Calculated properties

Calculations on a 2D form of Ni1 Sb2 Te4 (R-3m, No. 166) (number of layers: 2) with rev-vdW-DF2 yield an average distance from each atom to its closest neighbor of 2.858 Å, a thickness d from the bottommost to the topmost atom of 24.00 Å and a mean interlayer d-spacing of 13.41 Å.
With PBE+D3(BJ), we obtain for a 2D form of Au1 I4 Li1 (P2<sub>1</sub>/c, No. 14) (1-layer slab) an average distance from each atom to its closest neighbor of 2.697 Å, a thickness d from the bottommost to the topmost atom of 3.653 Å, an a of 4.267 Å and a b-axis length of 7.040 Å.